With HSE06, we obtain for monoclinic (P21/c) ZrO2 with Y on 6.25% of the cation sites, Ti on 3.12% of the cation sites and compensating vacancies on 1.56% of the O sites (stress-free, one quasi-random Zr29Y2TiO63 cell) (remark: not checked against measurements) a computed band gap (counting any defect levels) of 4.46 eV. Calculations on a Ru atom (bonded to 8 C, and to Mo of the surface) of intact adsorbed RuCpEt(CO)2 on bare Mo(110) (coverage 0.89 per nm²) with r2SCAN ΔSCF on r2SCAN+rVV10 geometries (remark: not checked against measurements; less sure for a transition metal in a compound) yield a core-level Ru 3d5/2 binding-energy shift (relative to Ru bonded to 8 C in gaseous RuCpEt(CO)2, after adding the adsorbate-free surface's work function) of -2.06 eV, an initial-state part of the Ru 3d5/2 shift (relative to Ru bonded to 8 C in gaseous RuCpEt(CO)2, after adding the adsorbate-free surface's work function) of 0.78 eV and a final-state (screening) part of the Ru 3d5/2 shift (relative to Ru bonded to 8 C in gaseous RuCpEt(CO)2, after adding the adsorbate-free surface's work function) of -2.84 eV. Calculations on the reaction CH2N* → HCN* + H* on Si-terminated MnP-type RhSi(011) (axes b < a < c) with harmonic transition-state theory on rev-vdW-DF2 (remark: this method missed its lab check on barriers) yield a log10 of the forward rate constant in s⁻¹ (200 °C) of 4.0, a log10 of the forward rate constant in s⁻¹ (300 °C) of 5.4, a log10 of the forward rate constant in s⁻¹ (400 °C) of 6.4 and a log10 of the backward rate constant in s⁻¹ (300 °C, per site at unit coverages) of 8.3. Calculations on the gas-phase dissociative electron attachment e⁻ + CaCl2 → CaCl + Cl⁻ with B2GP-PLYP-D3(BJ)//ωB97X-D3(BJ) (remark: not checked against measurements) yield a thermochemical threshold energy at 0 K of 1.30 eV. With r2SCAN+rVV10, we obtain for the reaction S-S + HF → S-F + H-S of one molecule with one S-S bond in GeS2 (amorphous) (at one 2.05 Å bond picked as typical, with the attacked S bonded to 1 S and 1 Ge, and the leaving S to 2 S at an angle of 107° to the bond) (remark: not checked against measurements; a learned potential made the glass) an energy of the molecule beside the bond before it reacts (relative to the free gas and the empty glass) of -0.36 eV. With r²SCAN, we obtain for Ir substituting for Al at the metastable form of the coincidence interface of IrAl(110) with O-terminated α-quartz SiO2(0001) (1.27 nm² per antisite atom, 10:6 surface unit cells, rotation angle 0°, misfit strains of 1.4% and -0.6% taken up by SiO2) (remark: not checked against measurements; an idealized interface, with no sites tried inside the SiO2; the partner has distorted; the clean interface may be only metastable; the host has moments that may be an artifact) a segregation energy from a substitutional site in bulk IrAl (negative if bound) (most stable site) of -1.31 eV. With scalar-relativistic PBE0, we obtain for a two-atom system of uncharged Cl and Y in free space (lowest state found, E(AB) − E(A) − E(B)) (remark: not checked against measurements) an interaction energy (0.2 Å apart) of 11977.8 eV, an interaction energy (0.25 Å apart) of 7327.3 eV, an interaction energy (0.3 Å apart) of 4791.6 eV, an interaction energy (0.35 Å apart) of 3324.5 eV, an interaction energy (0.4 Å apart) of 2397.8 eV and an interaction energy (0.45 Å apart) of 1716.7 eV. With rev-vdW-DF2 on r2SCAN+rVV10 geometries, we obtain for single Mg atom on freestanding 1H-WSe2 monolayer with an Se divacancy formed by removing the top and bottom Se atoms of one column (remark: the same calculation in r2SCAN+rVV10 missed its lab check) a binding energy (at its deepest site, against the free atom, positive if bound) of 0.66 eV, an energy relative to the free atom (at the transition state for passing through) of 2.01 eV, an energy relative to an adatom on the pristine sheet (at its deepest site) of -0.40 eV and an energy relative to an adatom on the pristine sheet (at the transition state for passing through) of 2.26 eV. Calculations on interstitial H near the pseudomorphic Al0.25Ga0.75N/GaN(0001) interface (5.3 Å into the GaN from interface 1, the Ga face, (0001), of GaN against Al0.25Ga0.75N, bonded to 1 N at charge +1, bonded to 3 Ga at charge -1, Fermi level at the VBM of GaN, against H2 molecules) with HISS (remark: one site in one model; not checked against measurements) yield a formation energy (charge +1) of -1.16 eV, a formation energy (charge 0) of 3.13 eV and a formation energy (charge -1) of 5.55 eV. With r2SCAN+rVV10, we obtain for an N atom (in C9H24HfN3; bonded to 2 C and Hf; one of 3 alike) of the adsorbed product of the step N-H* + Hf(NEtMe)4 → N-Hf(NEtMe)3* + HNEtMe on AlN(10-10), with one NH2 on each top Al and one H on each top N (coverage 1.08 per nm²) (remark: the product may have lower forms) a bond length N-C of 1.46 Å, a bond length N-Hf of 2.13 Å and a height above the adsorbate-free surface's top heavy atom of 2.1 Å. With PBEsol, we obtain for a single Ru adatom at a B step (with a triangular microfacet), with Mg in every third site of its edge, of Ru(0001) (remark: the same calculation in r2SCAN+rVV10 missed its lab check on barriers; the adatom is metastable, as it's lower once it enters or rearranges the surface; functionals disagree on its spin; the added element's arrangement is assumed) a hopping barrier on the upper terrace of 0.792 eV, a hopping barrier along the step's foot of 1.249 eV, a barrier for descending the step by a hop, from its upper edge of 0.968 eV, a Ehrlich-Schwoebel barrier by a hop (descent saddle less terrace saddle) of 0.344 eV, a barrier for descending the step by exchange, from its upper edge of 0.571 eV and a Ehrlich-Schwoebel barrier by exchange (descent saddle less terrace saddle) of -0.053 eV. With r2SCAN+rVV10//rev-vdW-DF2, we obtain for the reaction TiHNCl* → TiNCl* + H* on N/Ti-terminated TiN(100) (remark: this method puts whole depositions too far uphill) a reaction energy (each species adsorbed separately) of 1.12 eV.